orthorhombic NaAg₃S₂ [#72] by LDA -> calculated smallest valence-to-conduction band gap at the same k-point 1.455 eV